DFT results

monoclinic indium gallium zinc oxide [#10], W_In center, Ga and Zn ordered in rows, charge +1, spin 1, on the In site with 6 O at a mean 2.19 Å, about C2h symmetry, nucleus: Zn with 4 O at 1.96 to 2.04 Å, 3.55 Å from the atom with the most spin, mean of 4 alike by HSE06 (remark: sensitive to the k-mesh; the isotropic part lacks core polarization) → principal component of A(⁶⁷Zn) with the smallest absolute value 2.66 MHz, ⁶⁷Zn HFC tensor eigenvalue of intermediate magnitude 2.72 MHz, zinc-67 hyperfine interaction along the principal axis of strongest coupling 3.21 MHz